{"compound": "fluorinated α-Al2O3(0001), with 15.3 bridging F per nm², then modified (O replaced by 2 F: 4.4 per nm²)", "system": "recoil ejection of AlF from the surface, kick along the outward normal to the group AlF as a whole with ligands that it shared with its neighbours, which has 5 Al-F and 1 F-Al bonds to the surface and whose Al lies 1.17 Å below the highest atom, 1.37 nm² cell at 0 K, one trajectory after a recoil of 10.09 eV, the departing fragment being the kicked atoms with any ligands that hung on them, less any that have broken away", "method": "r2SCAN molecular dynamics", "backward pull on the departing fragment at 8.42 fs [eV/Å]": 5.96, "backward pull on the departing fragment at 18.11 fs [eV/Å]": 3.94, "backward pull on the departing fragment at 28.96 fs [eV/Å]": 3.47, "backward pull on the departing fragment at 44.21 fs [eV/Å]": 2.17, "backward pull on the departing fragment at 62.19 fs [eV/Å]": 0.95, "backward pull on the departing fragment at 80.76 fs [eV/Å]": 1.62}
{"compound": "HfZrO4", "space_group": "Pc, #7", "system": "nitrogen atom occupying an oxygen lattice site adjacent to a tungsten atom occupying a hafnium lattice site (N(O)–W(Hf)), polar orthorhombic phase, Hf and Zr in alternate (001) planes, charge 0, spin 1/2, on the O site with 2 Hf and 1 Zr at a mean 2.11 Å, about C1 symmetry, nucleus: Zr with 7 O at 2.04 to 2.28 Å, 3.4 Å from the atom with the most spin", "method": "DD-PBE0 on HSE06 geometries", "remark": "not checked against measurements", "⁹¹Zr quadrupole coupling constant CQ [MHz]": -21.8}
{"compound": "H–N bond cleavage in adsorbed NH, leaving H* and N*, on NiAl(100) with Al termination", "method": "rev-vdW-DF2", "dTS(N-H), breaking bond [Å]": 1.42, "magnitude of the TS imaginary frequency with the slab atoms held fixed [cm⁻¹]": 1582, "net Bader charge on the adsorbate in the activated complex [e]": -2.18, "change in forward activation energy on including zero-point energy [eV]": -0.20}
{"compound": "Ru", "space_group": "P63/mmc, #194", "system": "ordered substitutional alloy with Te occupying 1/16 of the Ru sites, P-6m2 Ru15Te simulation cell, zero net charge", "method": "r2SCAN meta-GGA", "remark": "good to about 1 Å³", "misfit volume per Te solute atom with respect to the pure host [Å³]": 6.2}
{"compound": "zincblende ZnTe", "system": "platinum interstitial defect (Pt(i))", "method": "HSE06 hybrid DFT", "remark": "a lower state may be missing; spin-orbit coupling matters here, and is left out; less sure for a partly filled d or f shell; this method missed its lab check", "trap level Et − Ev (+1/0) [eV]": 0.21, "trap depth Ec − Et (+1/0) [eV]": 2.11}
{"compound": "MoCl4* + Al* → MoCl3* + AlCl* on Mo(110) (14.3 Al/nm² precoverage)", "system": "1.12 nm² surface supercell", "method": "harmonic transition-state theory on optB88-vdW//rev-vdW-DF2", "remark": "the same calculation in rev-vdW-DF2 missed its lab check on clean surfaces' barriers; it may split as it lands; the barrier may be too low, as DFT didn't follow the whole path; may be too fast, as any rise to the separated fragments isn't counted", "log10 of the forward rate constant in s⁻¹ at 200 °C, per site at unit coverages": 6.6, "log10 of the forward rate constant in s⁻¹ at 300 °C, per site at unit coverages": 7.7, "log10 of the forward rate constant in s⁻¹ at 400 °C, per site at unit coverages": 8.5}
{"compound": "HfO2", "space_group": "Pca21, #29", "system": "tantalum atom occupying a hafnium lattice site adjacent to a zirconium atom occupying a hafnium lattice site (Ta(Hf)–Zr(Hf)), charge 0, spin 1/2, about C1 symmetry, nucleus: Zr with 7 O at 2.04 to 2.28 Å, part of the defect, 3.77 Å from the atom with the most spin", "method": "HSE06 hybrid DFT", "remark": "hardly checked against measurements for such a metal; the isotropic part is numerically unsure by about 3 MHz; the electron may be partly the host's own; the isotropic part lacks core polarization", "⁹¹Zr isotropic hyperfine coupling constant [MHz]": 4.62}
{"compound": "reaction Ru(EtCp)2* → Ru(EtCp)* + (EtCp)* on Al-terminated RuAl(100) precovered with 6.2 CH3 per nm²", "system": "1.61 nm² surface supercell", "method": "optB88-vdW//rev-vdW-DF2", "remark": "the same calculation in rev-vdW-DF2 missed its lab check on clean surfaces' barriers; only an estimate, as no saddle converged", "Ea from the adsorbed reactant [eV]": 2.66, "transition-state energy relative to the gas-phase reactant [eV]": 1.65}
{"compound": "SiHI2 adsorbed on Ni-terminated δ-Ni2Si(100) (axes b < a < c) precovered with 5.7 CO per nm²", "system": "1.05 nm² cell", "method": "r2SCAN+rVV10//rev-vdW-DF2", "remark": "the same calculation in rev-vdW-DF2 missed its lab check on clean surfaces; the layer rearranges into a higher form than its reference, and a lower one may exist", "formation energy taking HI(g), SiH4(g) and H2(g) as reference states [eV]": -3.42}
{"compound": "adsorbate-free In2O3(111) in the bixbyite structure", "system": "surface In atom (bonded to 4 O, and to F of the adsorbate; 1.0 Å below the adsorbate-free surface's top heavy atom) beside reacted F2 (split into 2 × F (on In)), adsorbed at a surface density of 0.56 × 10¹⁴ per cm²", "method": "PBEsol ΔSCF on r2SCAN+rVV10 geometries", "remark": "its lab check passed, but had no case like this; its calibration, in a metal, may not carry over; other products may be lower", "BE(In 3d5/2) relative to E_vac of the surface prior to adsorption (single-line experimental calibration) [eV]": 450.08}
{"compound": "intermediate in the aqueous cleavage of the Ge-O bond of Ge(OH)3-OGe(OH)3 (a cluster model of GeO2) by acid hydrolysis with H3O⁺", "system": "no further explicit waters, etchant at 1 mol/L, associative path; at this point: adduct", "method": "B3LYP-D4/C-PCM", "germanium–oxygen separation along the bond to the leaving group [Å]": 2.002}
{"compound": "clean W(110)", "system": "surface W atom (bonded to 10 W, and to 2 Si of the adsorbate; 0.1 Å above the adsorbate-free surface's top heavy atom) beside intact adsorbed Si2H6, adsorbed at a surface density of 0.88 × 10¹⁴ per cm²", "method": "r2SCAN+rVV10", "remark": "partly dissociated, with a bond stretched by over 18%; at best metastable, as a reacted form is lower", "shortest W–W bond length [Å]": 2.72, "length of the longest tungsten–tungsten bond [Å]": 3.22, "shortest W–Si bond length to the adsorbate [Å]": 2.52, "W-Si bond length to adsorbate (max) [Å]": 2.59}